(102)-oriented Ir₂NbAl surface [P4/mmm] by DFT-r2SCAN → work function 4.89 eV
Na₁₂Co₄(CO₃)₄(PO₄)₃(SO₄) [Cm] by r2SCAN+U (remark: the magnetic order is undecided) → largest atomic moment 2.61 μB, magnetisation 0.02 T, lead of parallel spins over the best other order -2 meV per magnetic atom